Simulation summary

amorphous HfO2 with 6.7 OH per nm², reaction [C2H5O]* + Hf(MeCp)2Me(OMe) → Me* + [C2H5O]Hf(MeCp)2(OMe) (Hf(MeCp)2Me(OMe) = methoxo(methyl)bis(methylcyclopentadienyl)hafnium) at a full inhibitor layer of ethanol (bound by EtOH + OH* → C2H5O* + H2O; 5.9 per nm²), less one molecule per cell,, 1.19 nm² cell, gas at 10 Pa by transition-state theory on rev-vdW-DF2//r²SCAN+rVV10 (remark: not checked against measurements; from a constrained structure, not a true saddle; one patch of a glass that a learned potential made; with estimated vibrations) => log10 of net reaction events per site per second at 150 °C, disregarding competing reactions -31.2, log10 of net reaction events per site per second at 250 °C, disregarding competing reactions -26.1, log10 of net reaction events per site per second at 350 °C, disregarding competing reactions -22.5
Ru(0001) (clean surface), reaction [C3H5O]* + Ru(tmm)(CO)3 → [C3H5O]Ru(tmm)(CO)2* + CO (Ru(tmm)(CO)3 = tricarbonyl(trimethylenemethane)ruthenium) at a full inhibitor layer of acetone (bound by acetone → C3H5O* + ½ H2; 4.4 per nm²), less one molecule per cell,, surface cell area 1.57 nm², p = 10 Pa by transition-state theory on rev-vdW-DF2//r²SCAN+rVV10 (remark: not checked against measurements; a lower path may exist; a product has no bond to the surface, and might desorb; from a constrained structure, not a true saddle; the product can fall back, so it assumes a further step that takes 1 s; the top may be a constrained point on the way into the layer; with estimated vibrations) => log10 of net reaction events per site per second at 150 °C, disregarding competing reactions -12.2, log10 of net reaction events per site per second at 250 °C, disregarding competing reactions -12.4, log10 of net reaction events per site per second at 350 °C, disregarding competing reactions -10.7
bare W(110), reaction [C6H5N]H* + AlEt3 → [C6H5N]AlEt2* + C2H6 (AlEt3 = triethylaluminium) at a full inhibitor layer of aniline (bound by aniline → C6H6N* + ½ H2; 2.7 per nm²), 1.48 nm² cell, gas at 10 Pa by transition-state theory on rev-vdW-DF2//r²SCAN+rVV10 (remark: not checked against measurements; with estimated vibrations) => log10 of net reaction events per site per second at 150 °C, disregarding competing reactions -1.9, log10 of net reaction events per site per second at 250 °C, disregarding competing reactions -2.1, log10 of net reaction events per site per second at 350 °C, disregarding competing reactions -2.3
native oxide of Co metal (wurtzite CoO(0001) model, 5.7 bridging OH groups per nm²), reaction O-H* + Mo(cht)(CO)3 → O-Mo(CO)3(cht·H)* (Mo(cht)(CO)3 = tricarbonyl(cycloheptatriene)molybdenum), surface cell area 1.40 nm², p = 10 Pa by transition-state theory on optB88-vdW//r²SCAN+rVV10 (remark: r2SCAN+rVV10 missed its lab check on sticking probabilities; includes a rearrangement of the surface; the adsorbed molecule has a nearly broken bond; the product can fall back, so it assumes a further step that takes 1 s; this method nearly closes the oxide's gap; with estimated vibrations) => log10 of net reaction events per site per second at 150 °C, disregarding competing reactions -9.4, log10 of net reaction events per site per second at 250 °C, disregarding competing reactions -8.4, log10 of net reaction events per site per second at 350 °C, disregarding competing reactions -9.3, log10 of net reaction events per site per second at 450 °C, disregarding competing reactions -10.0
a-Al2O3 (7.2 OH/nm²), reaction O-H* + MoO2Cl2 → O-MoO2Cl* + HCl at a full inhibitor layer of (dimethylamino)dimethyl(3,3,3-trifluoropropyl)silane (bound by SiMe2(C2H4CF3)(NMe2) + H* → SiC5H10F3* + C2H7N; 1.8 per nm²), surface cell area 1.11 nm², p = 10 Pa by transition-state theory on r²SCAN+rVV10 (remark: not checked against measurements; from a constrained structure, not a true saddle; one patch of a glass that a learned potential made; the separated products may be too high; the slab has a lower form; with estimated vibrations) => log10 of net reaction events per site per second at 250 °C, disregarding competing reactions -5.8, log10 of net reaction events per site per second at 400 °C, disregarding competing reactions -5.0, log10 of net reaction events per site per second at 550 °C, disregarding competing reactions -4.4
bare TiN(100) slab, reaction [C6H6N]* + InMe3 → Me* + [C6H6N]InMe2* (InMe3 = trimethylindium) at a full inhibitor layer of aniline (bound by aniline → C6H6N* + ½ H2; 4.5 per nm²), less one molecule per cell,, surface cell area 1.78 nm², p = 10 Pa by transition-state theory on rev-vdW-DF2//r²SCAN+rVV10 (remark: not checked against measurements; the product can fall back, so it assumes a further step that takes 1 s; with estimated vibrations) => log10 of net reaction events per site per second at 150 °C, disregarding competing reactions -11.4, log10 of net reaction events per site per second at 250 °C, disregarding competing reactions -11.9, log10 of net reaction events per site per second at 350 °C, disregarding competing reactions -12.3
Cu(111) (clean surface), reaction [C2H3O2]* + HfCp2Me2 → Me* + [C2H3O2]Hf(C5H5)2Me* (HfCp2Me2 = bis(cyclopentadienyl)dimethylhafnium) at a full inhibitor layer of acetic acid (bound by AcOH → C2H3O2* + ½ H2; 6.7 per nm²), less one molecule per cell,, surface cell area 1.48 nm², p = 10 Pa by transition-state theory on r²SCAN+rVV10 (remark: not checked against measurements; from a constrained structure, not a true saddle; the product can fall back, so it assumes a further step that takes 1 s; with estimated vibrations) => log10 of net reaction events per site per second at 150 °C, disregarding competing reactions -1.4, log10 of net reaction events per site per second at 250 °C, disregarding competing reactions -1.5, log10 of net reaction events per site per second at 350 °C, disregarding competing reactions -2.7
disordered RuO2/Ru(0001) with 3.8 OH nm⁻², a stand-in for ruthenium's native oxide, reaction O-H* + Ru(EtCp)2 → O-Ru(EtCp)* + EtCpH (Ru(EtCp)2 = bis(ethylcyclopentadienyl)ruthenium) at a full inhibitor layer of bis(dimethylamino)dimethylsilane (bound by SiMe2(NMe2)2 + H* → SiC4H12N* + C2H7N; 1.9 per nm²), less one molecule per cell,, surface cell area 1.57 nm², p = 10 Pa by transition-state theory on rev-vdW-DF2//r²SCAN+rVV10 (remark: not checked against measurements; its electronic state is in doubt; one patch of a glass that a learned potential made; with estimated vibrations) => log10 of net reaction events per site per second at 150 °C, disregarding competing reactions -11.7, log10 of net reaction events per site per second at 250 °C, disregarding competing reactions -9.8, log10 of net reaction events per site per second at 350 °C, disregarding competing reactions -8.5
a-SiO2 (4.1 OH/nm²), reaction O-H* + MoO2Cl2 → O-MoO2Cl* + HCl at a full inhibitor layer of octylphosphonic acid (bound by OctPO3H2 + OH* → PC8H18O3* + H2O; 4.1 per nm²), less one molecule per cell,, surface cell area 1.45 nm², p = 10 Pa by transition-state theory on rev-vdW-DF2//r²SCAN+rVV10 (remark: not checked against measurements; from a constrained structure, not a true saddle; one patch of a glass that a learned potential made; the reference layer relaxed to a lower form; the separated products may be too high; the slab has a lower form; the top may be a constrained point on the way into the layer; with estimated vibrations) => log10 of net reaction events per site per second at 250 °C, disregarding competing reactions -0.8, log10 of net reaction events per site per second at 400 °C, disregarding competing reactions -0.8, log10 of net reaction events per site per second at 550 °C, disregarding competing reactions -0.8
Pt(111) (clean surface), reaction Ru(tmm)(CO)3 → Ru(tmm)(CO)2* + CO* (Ru(tmm)(CO)3 = tricarbonyl(trimethylenemethane)ruthenium) at a full inhibitor layer of pyridine (bound by pyridine → C5H4N* + ½ H2; 4.2 per nm²), surface cell area 1.67 nm², p = 10 Pa by transition-state theory on optB88-vdW//r²SCAN+rVV10 (remark: not checked against measurements; an unconfirmed saddle; with estimated vibrations) => log10 of net reaction events per site per second at 150 °C, disregarding competing reactions -16.7, log10 of net reaction events per site per second at 250 °C, disregarding competing reactions -13.9, log10 of net reaction events per site per second at 350 °C, disregarding competing reactions -11.9
amorphous Si3N4 with surface densities of 4.3 NH2 and 4.3 NH per nm², reaction Mo(CO)6 → Mo(CO)5* + CO at a full inhibitor layer of octylphosphonic acid (bound by OctPO3H2 + NH2* → PC8H18O3* + NH3; 4.3 per nm²), surface cell area 1.16 nm², p = 10 Pa by transition-state theory on HSE06-D3(BJ)//r²SCAN+rVV10 (remark: not checked against measurements; from a constrained structure, not a true saddle; its edge-sharing tetrahedra may be unusually reactive; one patch of a glass that a learned potential made; other bonds change too; the final products' energy is unknown; the slab has a lower form; with estimated vibrations) => log10 of net reaction events per site per second at 150 °C, disregarding competing reactions -100.2, log10 of net reaction events per site per second at 250 °C, disregarding competing reactions -81.1, log10 of net reaction events per site per second at 350 °C, disregarding competing reactions -68.1
bare TiSi2(001) in the C54 phase, reaction Si(nPr)(OMe)3 → C6H15O3Si* + H* (by C-H scission; Si(nPr)(OMe)3 = trimethoxy(propyl)silane), surface cell area 1.57 nm², p = 10 Pa by transition-state theory on optB88-vdW//r²SCAN+rVV10 (remark: r2SCAN+rVV10 missed its lab check on sticking probabilities; a lower, reacted state exists; assumes that the H is carried off; includes a rearrangement of the surface; the slab has a lower form) => log10 of net reaction events per site per second at 150 °C, disregarding competing reactions 0.8, log10 of net reaction events per site per second at 250 °C, disregarding competing reactions 3.1, log10 of net reaction events per site per second at 350 °C, disregarding competing reactions 4.1, log10 of net reaction events per site per second at 450 °C, disregarding competing reactions 3.8
0.50 ML O/Mo(110) in the (2×1) phase (3-fold hollow sites), reaction RuCp2 → C10H9Ru* + H* (by C-H scission, with the H going to the surface's O; RuCp2 = bis(cyclopentadienyl)ruthenium), surface cell area 1.12 nm², p = 10 Pa by transition-state theory on r²SCAN+rVV10 (remark: this method missed its lab check on sticking probabilities; the product can fall back, so it assumes a further step that takes 1 s; with estimated vibrations) => log10 of net reaction events per site per second at 150 °C, disregarding competing reactions -5.8, log10 of net reaction events per site per second at 250 °C, disregarding competing reactions -7.3, log10 of net reaction events per site per second at 350 °C, disregarding competing reactions -8.2, log10 of net reaction events per site per second at 450 °C, disregarding competing reactions -8.9
Ge(100)-(2×1), with one H on each dimer atom, reaction Ge-H* + aniline → Ge-NHPh* + H2, 1.28 nm² cell, gas at 10 Pa by transition-state theory on ωB97M-V//r²SCAN+rVV10 (remark: r2SCAN+rVV10 missed its lab check on sticking probabilities; a lower path may exist; with estimated vibrations) => log10 of net reaction events per site per second at 150 °C, disregarding competing reactions -22.7, log10 of net reaction events per site per second at 250 °C, disregarding competing reactions -18.5, log10 of net reaction events per site per second at 350 °C, disregarding competing reactions -15.6, log10 of net reaction events per site per second at 450 °C, disregarding competing reactions -13.5
Co(0001) (clean surface), reaction MoCl5 → MoCl4* + Cl* at a full inhibitor layer of butylphosphonic acid (bound by BuPO3H2 → PC4H10O3* + ½ H2; 5.4 per nm²), surface cell area 1.47 nm², p = 10 Pa by transition-state theory on r²SCAN+rVV10 (remark: not checked against measurements; a surface atom is drawn up, over an unknown barrier; an upper limit; from a constrained structure, not a true saddle; the adsorbed precursor is ionized, so this holds only at about one per cell; the final products' energy is unknown; the true top may be higher; with estimated vibrations) => log10 of net reaction events per site per second at 250 °C, disregarding competing reactions -22.6, log10 of net reaction events per site per second at 400 °C, disregarding competing reactions -17.8, log10 of net reaction events per site per second at 550 °C, disregarding competing reactions -14.6
amorphous WO3 with 4.1 OH per nm² (a model of tungsten's native oxide), carrying the product of Mo(PhEt)2 → Mo(PhEt)* + PhEt, reaction Mo(PhEt)* + H2 → MoH(PhEt·H)*, surface cell area 1.46 nm², p = 10 Pa by transition-state theory on rev-vdW-DF2//r²SCAN+rVV10 (remark: not checked against measurements; a higher saddle may lie on the way; a lower path may exist; one patch of a glass that a learned potential made; the precursor's own reaction is doubtful; the product can fall back, so it assumes a further step that takes 1 s; with estimated vibrations) => log10 of net reaction events per site per second at 150 °C, disregarding competing reactions -11.1, log10 of net reaction events per site per second at 250 °C, disregarding competing reactions -10.9, log10 of net reaction events per site per second at 350 °C, disregarding competing reactions -10.8, log10 of net reaction events per site per second at 450 °C, disregarding competing reactions -10.7